First-principles data

## Cu4AlGa2BS8 (C2, monoclinic), -0.5% biaxial strain in the (001) plane
MACE-MPA-0 (machine-learned potential) results
energy relative to the unstrained cell: 0.401 meV/atom
mean in-plane stress, positive in tension: -0.725 GPa

## ScAgP2Se6 (P-31c, trigonal)
LDA results
theoretical band gap: 1.39 eV

## InAl2AsSb2 (Cm)
LAK results
remark: doubtful: it includes the strain energy of another functional's geometry
formation energy: -0.32 eV per atom

## TiSHCl (R3m), +1.6% biaxial strain in the (0001) plane
CHGNet 0.3.0+D3(BJ) (machine-learned potential) results
energy relative to the unstrained cell: 3.603 meV/atom
mean in-plane stress, positive in tension: 2.708 GPa

## lanthanum antimonide (P4/mmm, tetragonal)
N12 results
bulk modulus: 60 GPa
expt.: LaSb (Fm-3m): bulk modulus 71.5 GPa

## ZrNbI6 (P-31m)
PBEsol+DMFT results
remark: doubtful: the result may owe much to the strain of another method's geometry
largest lasting moment of a d shell in the paramagnet: 1.480 μB
largest instantaneous moment of a d shell: 2.060 μB
mass enhancement of the quasiparticles: 2.554

## Sr2TiPtO6 (Fm-3m, cubic)
r²SCAN results
formation energy: -2.62 eV per atom

## YInHf2O7 (Imma, orthorhombic)
BLYP results
remark: doubtful: it includes the strain energy of another functional's geometry
formation energy: -3.23 eV per atom

## PtNi7 (P-6m2)
optB88-vdW results
magnetic moment: 0.58 μB per atom

## TiCr2 (Fd-3m), +2.4% uniaxial strain along [111]
MGGAC results
theoretical band gap: 0.00 eV

## FeCo2Ni2Pt (Amm2), Amm2 order with 71% unlike pairs
EAM (force field) results
energy relative to the Cm order: 0.141 meV/atom

## RuSi3O8 (Immm, orthorhombic)
SevenNet-l3i5 (machine-learned potential) results
volume: 8.8 Å³ per atom

## half-Heusler TiNiGe (F-43m, cubic), +0.8% uniaxial strain along [111]
r²SCAN results
theoretical smallest direct gap: 1.604 eV

## BaBi2O4 (Fd-3m, cubic), on the lattice of BaLu2O4
r²SCAN results
hole mass (harmonic mean over directions): 1.873 m_e

## lithium orthoniobate (I-42m, tetragonal)
PBEsol results
shear modulus (Hill average): 31.49 GPa
Young's modulus (Hill average): 80.92 GPa
elastic constant C11: 85.35 GPa
elastic constant C12: 51.55 GPa
elastic constant C13: 51.59 GPa

## Ru5Cu2Ni (R-3m, rhombohedral)
PBEsol+DMFT results
largest lasting moment of a d shell in the paramagnet: 0.522 μB
largest instantaneous moment of a d shell: 1.673 μB
mass enhancement of the quasiparticles: 1.413

## Au4Ag3CdIn (P-1, triclinic), P-1 order with 67% unlike pairs
PBEsol results
density of states within about 0.4 eV of the Fermi level: 0.281 states/eV per atom
energy relative to the Cm order: -0.528 meV/atom

## MnAu5 (C2/m, monoclinic)
PBEsol results
density of states within about 0.2 eV of the Fermi level: 0.377 states/eV per atom
spin polarisation near the Fermi level: -24.48 %
largest spin moment on one atom: 3.975 μB

## CdPb3SSe3 (Amm2, orthorhombic), Pm order
r²SCAN results
volume: 27.4 Å³ per atom

## Mn7Sn (I4/mmm)
PBEsol results
remark: not the ground state; doubtful; without LO-TO splitting
highest zone-center phonon: 296 cm⁻¹

## Mn6Te5S (R32, rhombohedral)
SevenNet-0 (machine-learned potential) results
remark: not the ground state
elastic constant C44: 19.69 GPa
Poisson's ratio (Hill average): 0.290
longitudinal speed of sound in a polycrystal: 3.302 km/s
transverse speed of sound in a polycrystal: 1.797 km/s
elastic Debye temperature: 213.2 K

## cobalt phosphoselenide (P2_13, cubic), on the lattice of CoPS
WC results
theoretical band gap: 0.89 eV

## NbW3Se6Te2 (P-6m2, hexagonal)
mBEEF results
density of states within about 0.4 eV of the Fermi level: 0.246 states/eV per atom

## Sr6LiMgIn4 (C2/m), -1.5% uniaxial strain along [100]
HSE06 results
volume: 34.4 Å³ per atom